DFT results

When the reaction CoCp2 → C10H9Co* + H* (by C-H scission; CoCp2 = bis(cyclopentadienyl)cobalt) at a full inhibitor layer of acetylacetone (enol) (bound by Hacac → C5H7O2* + ½ H2; 2.7 per nm²) on bare (0001) face of cobalt (lateral cell area 1.47 nm², under 10 Pa of gas) is calculated with transition-state theory on r2SCAN+rVV10 (remark: not checked against measurements; its electronic state is in doubt; the inhibitors move aside, over an unknown barrier; with estimated vibrations), the lg(k_rev/s⁻¹), T = 250 °C is -4.3.

We ran HSE06 hybrid DFT on interstitial H in amorphous InGaZnO4 of low density (5.24 g/cm³) (168-atom sample no. 7) (remark: a learned potential made the glass; not checked against measurements; the RPA puts such levels lower in energy) and found that its position of the (+1/-1) defect level below the bottom of the conduction band (energetically most favourable site for each charge, hydride centres only at -1) is -0.71 eV and its +1/-1 transition level depth below the conduction band edge, from the global-minimum site of each charge state is -0.10 eV.

We ran HISS on a vacant Al site in AlN (spin magnetic moments of 1 and 0 μB in charge states -2 and -3, respectively, metastable in charge state -2) (remark: such barriers missed their lab check, and real ones can be far lower) and found that its classical barrier to electron trapping by the defect in charge state -2, from configuration-coordinate curves is 1.51 eV, its electron capture barrier from Marcus theory (initial charge state -2) is 1.54 eV and its Marcus hole-capture barrier, q = -3 is 1.60 eV.

We ran transition-state theory with Eckart tunneling on PW6B95-D3(BJ)//ωB97X-D3(BJ) on the gas-phase oxidative addition Ni(CO)3 + HI → NiHI(CO)3 (remark: the same calculation in ωB97M-V missed its lab check on rates; one step's saddle wasn't found in DFT; may be far slower at low pressure) and found that its log10 of the high-pressure-limit rate constant (cm³ molecule⁻¹ s⁻¹) at 100 °C is -15.4, its log10 of the high-pressure-limit rate constant (cm³ molecule⁻¹ s⁻¹) at 200 °C is -14.9, its log10 of the high-pressure-limit rate constant (cm³ molecule⁻¹ s⁻¹) at 300 °C is -14.6 and its log10 of the high-pressure-limit rate constant (cm³ molecule⁻¹ s⁻¹) at 400 °C is -14.4.

When the reaction Ru(C6H6)(chd)(g) + 2 SiHCl3(g) → RuSi(s) + 2 C6H6(g) + SiCl4(g) + H2(g) + 2 HCl(g) (chd: 1,3-cyclohexadiene) is calculated with r2SCAN+rVV10//rev-vdW-DF2 (remark: this method missed its lab check, putting depositions too far uphill), the electronic energy change of the reaction, ΔE is -0.64 eV, the free energy change of the reaction at 200 °C, 1 bar of each gas is -2.71 eV, the free energy change of the reaction at 300 °C, 1 bar of each gas is -3.08 eV and the free energy change of the reaction at 400 °C, 1 bar of each gas is -3.46 eV.

We ran DD-PBE0 on V_O defect in amorphous Ga-Zn oxide, Ga/Zn = 2/1 (independent structural model 5 with 168 atoms) (remark: a learned potential made the glass; not checked against measurements; corrected for the glass's own relaxation) and found that its +2/0 transition level depth below the conduction band edge, from the global-minimum site of each charge state is 0.76 eV.

When Al segregant at the N-terminated Mo(110)/TiN(111) coincidence interface (1 solute per 0.98 nm², 14:13 surface unit cell match, twist angle 0.8°, TiN strain 0.2% and -2.7%) is calculated with r2SCAN meta-GGA (remark: not checked against measurements; an idealized interface, with no sites tried inside the TiN; the fracture surfaces are metastable), the solute segregation energy to the free Mo fracture surface relative to a substitutional site in bulk Mo (negative if bound) is -1.08 eV.

When amorphous ZrSi (a-ZrSi) (generated by melt quenching) is calculated with DFT (PBEsol) (remark: a learned potential made the glass), the d_min(Si–Si) is 2.28 Å, the d_min(Si–Zr) is 2.50 Å and the d_min(Zr–Zr) is 2.78 Å.

We ran B2GP-PLYP-D3(BJ)//ωB97X-D3(BJ) on the gas-phase dissociative ionization e⁻ + MoCl4I → MoCl3I⁺ + Cl + 2 e⁻ (remark: not checked against measurements) and found that its 0 K thermochemical limit for the reaction is 10.32 eV.

We ran LAK on r2SCAN+rVV10 geometries on 2H-MoSe₂ (P63/mmc) with a substitutional As_Se density of 5.0×10²⁰ cm⁻³ (1.56% of the Se sublattice) (layered crystal in bulk form, neutral dopant superlattice, r2SCAN+rVV10 cell parameters of the undoped host, SOC excluded) (remark: the same calculation in HSE06 missed its lab check) and found that its hole optical mass from rigid-band filling of the pure host to the same carrier concentration is 0.987 m_e and its unscreened plasma energy of the undoped host in the rigid-band approximation at the same hole concentration is 0.840 eV.

When an O atom (bonded to 2 Si at 1.61 to 1.64 Å with an angle of 139°; 3.5 Å from the defect's centre; 0.8 Å into the amorphous SiO2 from the Si0.75Ge0.25/SiO2 interface at the channel's lower face) at a Si dangling bond (backed by two Ge and one Si) (charge 0; spin moment 1 μB; 0.6 Å into the Si0.75Ge0.25 from the Si0.75Ge0.25/SiO2 interface at the channel's lower face) in a stack of HfO₂/SiO₂ on strained Si₀.₇₅Ge₀.₂₅(001) lattice-matched in plane to Si is calculated with HSE06 hybrid DFT (remark: one small model of the interface; the alloy is an ordered stand-in), the net charge on O from ground-state IAO population analysis is -0.90 e.

We ran r2SCAN+rVV10 on EtNH2 adsorbed on hydroxylated monoclinic ZrO2(-111), with 4.5 bridging OH per nm² (coverage 0.75 per nm², intact) and found that its surface preparation energy (distortion to the adsorption geometry) is 0.18 eV, its molecular deformation energy on adsorption is 0.02 eV, its adsorbate-surface interaction energy E_int at the adsorbed geometry is -1.56 eV and its nonlocal vdW term of the adsorption energy is -0.30 eV.